r²SCAN+rVV10//rev-vdW-DF2 gives CH2C(O)CHC(C)O(ads) → CH2C(O)CHCC(ads) + O(ads) on the Co(0001) surface (remark: not checked against measurements; its magnetic state may differ from rev-vdW-DF2's) a reaction energy E_rxn, non-interacting separate adsorbates of -0.34 eV.
optB88-vdW//rev-vdW-DF2 gives the elementary step Al(CH3)2* + * → Al(CH3)* + CH3* on Mo(110) (remark: this method puts whole depositions too far uphill) a reaction energy E_rxn, non-interacting separate adsorbates of -0.63 eV.
optB88-vdW//rev-vdW-DF2 gives the elementary step Rh(C2H4)2* → Rh(C2H4)* + C2H4* on Si-terminated RhSi(011) in the MnP structure (b < a < c setting) (remark: this method puts whole depositions too far uphill) a reaction energy E_rxn, non-interacting separate adsorbates of -0.03 eV.
RPBE//rev-vdW-DF2 predicts that the reaction Al(CH3)3* → Al(CH3)2* + CH3* on Al-terminated θ-CuAl2(001) precovered with 2.2 acac per nm² (1.83 nm² cell, acac: acetylacetonate) (remark: this method puts whole depositions too far uphill; the surface itself rearranges; the layer rearranges into a higher form than its reference, and a lower one may exist; the layer has a lower arrangement that the search missed) has a reaction energy E_rxn, non-interacting separate adsorbates of 0.64 eV.
optB88-vdW//rev-vdW-DF2 predicts that the fragmentation of surface-bound MoO(OH)Cl into surface-bound MoOCl and OH on the (001) face of beta-Mo2N terminated by molybdenum and nitrogen (remark: this method puts whole depositions too far uphill) has a reaction energy E_rxn, non-interacting separate adsorbates of 0.15 eV.
r²SCAN+rVV10 gives the reaction [C5H9O2]* + Hf(NMe2)4 → NMe2* + [C5H9O2]Hf(NMe2)3* (Hf(NMe2)4 = tetrakis(dimethylamido)hafnium) at a full inhibitor layer of pivalic acid (bound by tBuCOOH → C5H9O2* + ½ H2; 3.8 per nm²) on clean Ru(0001) (cell footprint 1.57 nm²) (remark: not checked against measurements; a chelated product may be lower; a product has no bond to the surface, and might desorb) a reaction energy to the adsorbed products, relative to the separated reactants of -0.91 eV.
RPBE//rev-vdW-DF2 gives the dissociation of adsorbed CH3OH to adsorbed CH3 and OH on N-terminated ε-TaN(10-11) (remark: not checked against measurements) a reaction energy E_rxn, non-interacting separate adsorbates of -2.01 eV.
optB88-vdW//rev-vdW-DF2 predicts that the reaction Al(Me-amd)(CH3)* → Al(Me-amd)* + CH3* on Rh(111) (Me-amd: N,N'-dimethylacetamidinate) (remark: this method puts whole depositions too far uphill) has a reaction energy E_rxn, non-interacting separate adsorbates of 0.44 eV.
r²SCAN+rVV10 gives the reaction In(CH3)3(g) → In(CH3)2* + CH3* (dissociative adsorption) at the two atoms of one dimer (bare Si and bare Si) on otherwise Cl-passivated Si(001)-(2 × 1) surface (calculated in a cell of 2.36 square nanometers) (remark: not checked against measurements) an E(product) − E(separated reactants) of -3.55 eV.
RPBE//r²SCAN+rVV10 gives the reaction H* + H* → H2(g) (recombinative desorption) at two bonded surface atoms (Si-H and C-H) on 4H-SiC(11-20):H (cell cross-section 1.07 nm² parallel to the surface) (remark: not checked against measurements) a reaction energy to the separated products of 2.62 eV, a reaction energy ΔE before by-product desorption, products adsorbed of 2.66 eV and a desorption energy of the volatile product of -0.04 eV.
optB88-vdW//rev-vdW-DF2 gives splitting of chemisorbed SiF2I2 into adsorbed SiFI2 and a fluorine adatom on Si-terminated NiSi2(111) (remark: not checked against measurements) a reaction energy E_rxn, non-interacting separate adsorbates of -0.88 eV.
ωB97M-V//r²SCAN+rVV10 gives the reaction O-H* + Hf(MeCp)2Me(OMe) → O-Hf(MeCp)2Me* + MeOH (Hf(MeCp)2Me(OMe) = methoxo(methyl)bis(methylcyclopentadienyl)hafnium) at a full inhibitor layer of acetic acid (bound by AcOH + OH* → C2H3O2* + H2O; 6.7 per nm²), less one molecule per cell, on OH-terminated amorphous HfO2 (6.7 OH nm⁻²) (cell footprint 1.19 nm²) (remark: not checked against measurements; a surface atom is drawn up, over an unknown barrier; one patch of a glass that a learned potential made) a reaction energy to the adsorbed products, relative to the separated reactants of -0.03 eV.
optB88-vdW//rev-vdW-DF2 predicts that the reaction CH3NH* → CH3* + NH* on Ir(111) (remark: not checked against measurements) has a reaction energy E_rxn, non-interacting separate adsorbates of -0.27 eV.
r²SCAN+rVV10//rev-vdW-DF2 gives the reaction SiN(CH3)2* → N(CH3)2* + Si* on Si-terminated IrSi(011) (axes b < a < c) (remark: not checked against measurements) a reaction energy E_rxn, non-interacting separate adsorbates of 0.07 eV.
r²SCAN+rVV10//rev-vdW-DF2 gives the TaBr5 + SiH3 → TaBr4 + SiH3Br reaction with all species adsorbed on Si-terminated TaSi2(10-12) (remark: this method puts whole depositions too far uphill) a reaction energy E_rxn, non-interacting separate adsorbates of 0.49 eV.
optB88-vdW//rev-vdW-DF2 gives the reaction Al(CH3CH(CH2)CH3)2* → Al(CH3CH(CH2)CH3)* + CH3CH(CH2)CH3* on Al-terminated γ-TiAl(110) (remark: this method puts whole depositions too far uphill) a reaction energy E_rxn, non-interacting separate adsorbates of -0.12 eV.
r²SCAN+rVV10 predicts that the etch step *WCl4 + *Cl → WCl5(g) (the W is an adatom, and takes Cl from the terrace) on W(110) whose terrace holds 0.9 Cl atoms per nm² (simulation cell with a 1.13 nm² cross-section parallel to the surface) (remark: not checked against measurements; the open-shell product is less sure) has a reaction energy to the separated products of 7.01 eV.
r²SCAN+rVV10 predicts that the reaction O-[C6H15Si]* + MoO2Cl2 → O-MoOCl2(O[C6H15Si])* at a full inhibitor layer of butyl(dimethylamino)dimethylsilane (bound by SiMe2(nBu)(NMe2) + H* → SiC6H15* + C2H7N; 2.7 per nm²), less one molecule per cell, on amorphous Al2O3 with 7.2 OH per nm² (1.11 nm² cell) (remark: not checked against measurements; one patch of a glass that a learned potential made; the reference layer relaxed to a lower form; the slab has a lower form) has a reaction energy to the adsorbed products, relative to the separated reactants of -1.31 eV.
RPBE//rev-vdW-DF2 predicts that splitting of chemisorbed CH2CHCCH into adsorbed CH2CHCC and a hydrogen adatom on Al-terminated Al3Ta(110) (remark: not checked against measurements) has a reaction energy E_rxn, non-interacting separate adsorbates of 0.38 eV.
HSE06-D3(BJ)//r²SCAN+rVV10 gives the reaction O-AlEt2* → O-Al(CH2CH2)* + C2H6 (hydrogen transfer between ligands; following O-H* + AlEt3 → O-AlEt2* + C2H6; the grafted Al is bonded to one O and one OH of the surface) on α-cristobalite SiO2(101) with 4.9 single silanols per nm² (1.63 nm² cell) (remark: not checked against measurements) a reaction energy to the separated products of 1.88 eV, a reaction energy ΔE before by-product desorption, products adsorbed of 1.58 eV and a desorption energy of the volatile product of 0.30 eV.
r²SCAN+rVV10//rev-vdW-DF2 gives CH2CHCH2O(ads) → CH2CHCHO(ads) + H(ads) on the Cu(111) surface (remark: not checked against measurements) a reaction energy E_rxn, non-interacting separate adsorbates of 0.06 eV.
optB88-vdW//rev-vdW-DF2 predicts that the reaction cyclo[CH(SiI3)CHCHCHCH]* → (Cp)* + SiI3* on Si-terminated NbSi2(10-12) (remark: not checked against measurements) has a reaction energy E_rxn, non-interacting separate adsorbates of -0.72 eV.
RPBE//rev-vdW-DF2 gives hydrogen loss from adsorbed SiH3Cl (SiH3Cl* → SiH2Cl* + H*) on the Ni/Si-terminated NiSi(010) slab with bulk axes b < a < c (remark: not checked against measurements) a reaction energy E_rxn, non-interacting separate adsorbates of -0.55 eV.
RPBE//rev-vdW-DF2 predicts that CNH2(ads) → CNH(ads) + H(ads) on the Ni(111) surface (remark: not checked against measurements) has a reaction energy E_rxn, non-interacting separate adsorbates of 0.16 eV.
RPBE//rev-vdW-DF2 gives splitting of chemisorbed CH3NH2 into adsorbed CH2NH2 and a hydrogen adatom on Al-terminated RuAl(100) (remark: not checked against measurements; the program warned about an electronic state) a reaction energy E_rxn, non-interacting separate adsorbates of 0.07 eV.
rev-vdW-DF2//r²SCAN+rVV10 predicts that the reaction O-H* + SiMe3(NMe2) → O-SiMe3* + HNMe2 (first ligand exchange) on hydroxylated wurtzite ZnO(0001) surface with a bridging OH density of 5.6 nm⁻² (cell cross-section 1.08 nm² parallel to the surface) (remark: not checked against measurements; the polar slab has an unscreened field) has an overall reaction energy, from separated reactants to separated products of -0.87 eV, an energy change from separated reactants to products still adsorbed on the surface of -1.29 eV and a desorption energy of the volatile product of 0.42 eV.
RPBE//rev-vdW-DF2 gives OH* → H* + O* on Ni-terminated δ-Ni2Si(100) (b < a < c setting) (remark: not checked against measurements) a reaction energy E_rxn, non-interacting separate adsorbates of 0.13 eV.
r²SCAN+rVV10//rev-vdW-DF2 gives the reaction AlH2I* → AlH2* + I* on Al/Rh-terminated RhAl(110) (remark: this method puts whole depositions too far uphill; a bond is so stretched that an adsorbate may be little more than its pieces) a reaction energy E_rxn, non-interacting separate adsorbates of -0.17 eV.
r²SCAN+rVV10//rev-vdW-DF2 predicts that SiH4(a) + F(a) → SiH3(a) + HF(a) on CsCl-type RuSi(110) (Ru/Si-terminated) (remark: not checked against measurements) has a reaction energy E_rxn, non-interacting separate adsorbates of 0.96 eV.
RPBE//r²SCAN+rVV10 gives the etch step *NbOCl2 + *Cl → NbOCl3(g) (the Nb is an adatom, and takes Cl from the terrace) on Nb(110) whose terrace holds 4.9 Cl atoms per nm² (simulation cell with a 1.23 nm² cross-section parallel to the surface) (remark: not checked against measurements; the initial surface has a lower form) a reaction energy to the separated products of 2.02 eV and an E_rxn to the adsorbed product state of -0.09 eV.
optB88-vdW//rev-vdW-DF2 gives the reaction Ni(dmap)* → Ni* + dmap* on Al/Ni-terminated NiAl(110) (dmap: 1-dimethylamino-2-propoxide) (remark: this method puts whole depositions too far uphill) a reaction energy E_rxn, non-interacting separate adsorbates of 0.46 eV.
rev-vdW-DF2 predicts that the bond scission of adsorbed Al(CH3)F that gives AlF* and CH3* on the Al-terminated (110) surface of Al3Ti (remark: this method puts whole depositions too far uphill) has a reaction energy E_rxn, non-interacting separate adsorbates of 0.65 eV.